First-principles data

Formula, Symmetry, System, Method, Remark, WF [eV]
IrRh₃, "I4/mmm, no. 139", "(100) surface, 3.8 Å film", DFT-HSE06, -, 4.94
VNICl₃, -, "sulfur-on-chlorine substitution (site 3 of 3) in a sheet, 16.7% S", optPBE-vdW, doubtful, 6.66
YNb2B6, P6/mmm, "(10-10) surface, 14.1 Å film", DFT-r2SCAN, -, 5.05
Nb₂TiSe₆, -, "arsenic-on-selenium substitution (next to 1 Nb and 2 Ti) in a sheet, 1 in 18", r2SCAN+rVV10, -, 5.16
Ag4Al3, R-3m, "(11-20) surface, 7.2 Å film", SCAN+rVV10, -, 4.22
In2GeTe6, C2/c, "(010) surface, 13.4 Å film", vdW-DF2, -, 5.02
Sc₂Mn₂CSi₂, "I4/mmm, no. 139", "(100) surface, 3.8 Å film", DFT-PBEsol, -, 3.93
ZrSnS2Te2, -, "P substituting for S (next to 2 Sn and 1 Zr) in a sheet, 1 in 12", DFT-PBEsol, doubtful, 5.47
Mg₄LaIr₂, "P4₂/mnm, no. 136", "(100) surface, 12.6 Å film", DFT-PBEsol, -, 3.84
VTeSe₄, "P1̄, no. 2", "free-standing 2D crystal, 2 layers", r2SCAN+D3(BJ), -, 5.12
Y₂GeCl₂, -, "neutral yttrium vacancy in a sheet, 45-atom cell", vdW-DF3-opt1, doubtful, 4.54
Ba₈Ca, "I4/mmm, no. 139", "(100) surface, 12.8 Å film", HISS, -, 2.31
Mg₃Hf₃Zr, "P6₃/m, no. 176", "(0001) surface, 4.9 Å film", DFT-HSE06, -, 3.82
BaRuIrGe₂, "I4̄m2, no. 119", "(100) surface, 17.1 Å film", TASK, -, 3.37
FeCo₂Pt, -, "(100)-oriented film, about 7 Å thick, with Ru for the outermost Fe", DFT-PBEsol, -, 5.01
Zr₃AlN, -, "(110)-oriented film, about 10 Å thick, with In for the outermost Al", DFT-PBEsol, -, 3.45
Sc6ZnBi2, P-62m, "(10-10) surface, 20.2 Å film", DFT (LDA), -, 3.56
NiCu, -, "(001)-oriented film, about 8 Å thick ({10-11} on the underlying hexagonal axes)", DFT-r2SCAN, -, 4.33
Ti3Zn2Ga, P4/mmm, "(110) surface, 4.0 Å film", HISS+SOC, -, 3.81
PdNiCu, I4mm, "(110) surface, 7.5 Å film", DFT-HSE06, "doubtful: the cells may be in different spin or electronic states, so their differences needn't come from the stated change", 4.59
CuInSn2, P4/mmm, "(110) surface, 4.5 Å film", r2SCAN+SOC, -, 4.51
ScHf₄Rh₅, "P4/mmm, no. 123", "(110) surface, 4.6 Å film", r2SCAN+SOC, -, 3.90
Ba₂Cu₃O₅, "Immm, no. 71", "(010) surface, 7.9 Å film", r2SCAN+rVV10, -, 3.88
Ti₂TaMo₃, "P4mm, no. 99", "(110) surface, 4.4 Å film", DFT-HSE06, -, 4.56